Computed values

CoNiSi4 [R-3m] was studied in DFT-PBE, where its E_f equals -0.44 eV per atom.
Within DFT-PBEsol, M-yttrium orthoniobate is found to have an E_f of -3.25 eV per atom.
Within rev-vdW-DF2, ordered PdSe₁.₅S₀.₅ [No. 7] is found to have an E_f of -0.28 eV per atom.
Within DFT (LDA), ordered Cd₀.₂₅Mg₀.₇₅S₀.₇₅Se₀.₂₅ [No. 160] (remark: doubtful: it includes the strain energy of another functional's geometry) is found to have an E_f of -1.24 eV per atom.
Within PET-OMat-S (machine-learned potential), VWN₂ [No. 44] is found to have an E_f of -0.82 eV per atom.
Within DFT-PBEsol, Li3NbTeS3 [R3m] is found to have an E_f of -1.00 eV per atom.
Within vdW-DF-cx, CdMg₅Se₆ [No. 156] is found to have an E_f of -1.17 eV per atom.
zirconium oxide sulfide [No. 198] was studied in DFT-PBEsol, where its E_f equals -2.61 eV per atom.